Calculated properties

- Cs5Nb2S4Br9 (Immm): r2SCAN+rVV10 rms atomic displacement of cesium per Cartesian direction at 298 K 0.169 angstrom, rms atomic displacement of niobium per Cartesian direction at 298 K 0.126 angstrom, rms atomic displacement of sulfur per Cartesian direction at 298 K 0.148 angstrom, rms atomic displacement of bromine per Cartesian direction at 298 K 0.157 angstrom
- MgGaRhO4 (#74): DFT (r2SCAN) rms atomic displacement of magnesium per Cartesian direction at 298 K 0.068 angstrom, rms atomic displacement of gallium per Cartesian direction at 298 K 0.059 angstrom, rms atomic displacement of rhodium per Cartesian direction at 298 K 0.050 angstrom, rms atomic displacement of oxygen per Cartesian direction at 298 K 0.067 angstrom
- AlCrGeO6 (#102): r2SCAN+U rms atomic displacement of aluminum per Cartesian direction at 298 K 0.058 angstrom, rms atomic displacement of chromium per Cartesian direction at 298 K 0.054 angstrom, rms atomic displacement of germanium per Cartesian direction at 298 K 0.055 angstrom, rms atomic displacement of oxygen per Cartesian direction at 298 K 0.062 angstrom
- Cu3FeS4 (#215): DFT (r2SCAN) rms atomic displacement of copper per Cartesian direction at 298 K 0.118 angstrom, rms atomic displacement of iron per Cartesian direction at 298 K 0.090 angstrom, rms atomic displacement of sulfur per Cartesian direction at 298 K 0.104 angstrom
- alpha-GeS: r2SCAN+rVV10 rms atomic displacement of germanium per Cartesian direction at 298 K 0.116 angstrom, rms atomic displacement of sulfur per Cartesian direction at 298 K 0.111 angstrom
- Ca2MgMnSe4 (#10): DFT (r2SCAN) rms atomic displacement of calcium per Cartesian direction at 298 K 0.097 angstrom, rms atomic displacement of magnesium per Cartesian direction at 298 K 0.111 angstrom, rms atomic displacement of manganese per Cartesian direction at 298 K 0.116 angstrom, rms atomic displacement of selenium per Cartesian direction at 298 K 0.090 angstrom
- Zn3BeS4 (#121): DFT (r2SCAN) rms atomic displacement of zinc per Cartesian direction at 298 K 0.096 angstrom, rms atomic displacement of beryllium per Cartesian direction at 298 K 0.094 angstrom, rms atomic displacement of sulfur per Cartesian direction at 298 K 0.083 angstrom
- BaSn3 (P63/mmc): DFT (r2SCAN) rms atomic displacement of barium per Cartesian direction at 298 K 0.129 angstrom, rms atomic displacement of tin per Cartesian direction at 298 K 0.125 angstrom
- Mg3(BO3)2 (Pnnm): DFT (r2SCAN) rms atomic displacement of magnesium per Cartesian direction at 298 K 0.071 angstrom, rms atomic displacement of boron per Cartesian direction at 298 K 0.066 angstrom, rms atomic displacement of oxygen per Cartesian direction at 298 K 0.070 angstrom
- CaMg2ZnF8 (Cmmm): DFT (r2SCAN) rms atomic displacement of calcium per Cartesian direction at 298 K 0.091 angstrom, rms atomic displacement of magnesium per Cartesian direction at 298 K 0.085 angstrom, rms atomic displacement of zinc per Cartesian direction at 298 K 0.085 angstrom, rms atomic displacement of fluorine per Cartesian direction at 298 K 0.109 angstrom
- NiRhBO5 (#2): r2SCAN+U rms atomic displacement of nickel per Cartesian direction at 298 K 0.069 angstrom, rms atomic displacement of rhodium per Cartesian direction at 298 K 0.050 angstrom, rms atomic displacement of boron per Cartesian direction at 298 K 0.065 angstrom, rms atomic displacement of oxygen per Cartesian direction at 298 K 0.070 angstrom
- In4Se3S2 (C2/m): r2SCAN+rVV10 rms atomic displacement of indium per Cartesian direction at 298 K 0.107 angstrom, rms atomic displacement of selenium per Cartesian direction at 298 K 0.101 angstrom, rms atomic displacement of sulfur per Cartesian direction at 298 K 0.105 angstrom
- Ta2Co (#140): DFT (r2SCAN) rms atomic displacement of tantalum per Cartesian direction at 298 K 0.063 angstrom, rms atomic displacement of cobalt per Cartesian direction at 298 K 0.064 angstrom
- orthorhombic OsF6: r2SCAN+rVV10 rms atomic displacement of osmium per Cartesian direction at 298 K 0.148 angstrom, rms atomic displacement of fluorine per Cartesian direction at 298 K 0.186 angstrom
- GaCrTeO6 (P42nm): r2SCAN+U rms atomic displacement of gallium per Cartesian direction at 298 K 0.058 angstrom, rms atomic displacement of chromium per Cartesian direction at 298 K 0.052 angstrom, rms atomic displacement of tellurium per Cartesian direction at 298 K 0.046 angstrom, rms atomic displacement of oxygen per Cartesian direction at 298 K 0.068 angstrom
- EuI2 (Pbca): r2SCAN+rVV10 rms atomic displacement of europium per Cartesian direction at 298 K 0.136 angstrom, rms atomic displacement of iodine per Cartesian direction at 298 K 0.146 angstrom